C10H8Br2F2Sb2Ni (space group P-1) was studied in rVV10, where its V/N equals 13.0 Å3/atom.
La2Cu4GeSb3 (space group P-4m2) was studied in DFT-r2SCAN, where its enthalpy of formation equals -0.60 eV atom⁻¹.
BaSrBi4O12 (space group C2/m) (-1.6% biaxial strain in the (001) plane) was studied in DFT-r2SCAN, where its computed lowest direct bandgap equals 1.897 eV.
Within DFT-r2SCAN, GaAl2N3 (space group No. 38) is found to have an electron effective mass of 0.27 m0.
Within r2SCAN-L, B2SbAs (space group No. 8) ([100] axis strained by +3%, remaining dimensions unchanged) is found to have an electron effective mass of 0.30 m0.
Within DFT-PBEsol, NaCrSe2 (space group No. 164) (pressure: 1.5 GPa) is found to have an a of 3.679 angstrom, a lattice parameter c of 6.735 angstrom, a density of 4.900 g/cc, an average nearest-neighbor distance ⟨dNN⟩ of 2.619 angstrom, a shortest Na–neighbor distance in the first coordination shell of 2.931 angstrom and a longest center-to-vertex distance in the Na coordination polyhedron of 2.931 angstrom.
InAl4N2Sb3 (space group No. 160) was studied in DFT-r2SCAN, where its density equals 4.622 g/cc, its average nearest-neighbor distance ⟨dNN⟩ equals 2.238 angstrom, its a equals 3.935 angstrom, its lattice parameter c equals 49.51 angstrom and its average of the 4 shortest interatomic distances from the Sb site equals 2.611 angstrom.
Within DFT (LDA), SrCu3 (space group No. 166) (remark: doubtful: it includes the strain energy of another functional's geometry) is found to have an enthalpy of formation of 0.02 eV atom⁻¹.
Within OFR2, AlCu7 (space group P-6m2) is found to have a mean density of states in a window of roughly ±0.2 eV centred on EF of 0.261 states/eV per atom.
Rb2AgCrI6 (space group P-3m1) (spins alternating (0001) planes) was studied in DFT-HSE06, where its largest local spin magnetic moment μ_spin equals 3.244 μ_B.
Within MS-PBEl, C4H4Cl2HgN2 (space group No. 15) (remark: doubtful: it includes the strain energy of another functional's geometry) is found to have an enthalpy of formation of -0.04 eV atom⁻¹.
Within DFT-r2SCAN, Pt2Si3 (space group No. 194) (pressure: 4 GPa) is found to have a V/N of 15.6 Å3/atom.